DFT results

RPBE//rev-vdW-DF2 gives O adatom on Mo(321) precovered with 13.2 O atoms per nm² (cell cross-section 1.67 nm^2) (remark: the same calculation in rev-vdW-DF2 missed its lab check on clean surfaces; the layer rearranges into a lower form than its reference; the clean surface's cell may differ in width) a ΔΔE_ads vs. clean surface (positive = weaker binding) of 0.01 eV.
RPBE//rev-vdW-DF2 gives HCOO adsorbed on Ru(0001) precovered with 1.9 (MeCp) per nm² (1.59 nm² cell) (remark: the same calculation in rev-vdW-DF2 missed its lab check on clean surfaces; the clean surface's cell may differ in width) a ΔΔE_ads vs. clean surface (positive = weaker binding) of -0.06 eV.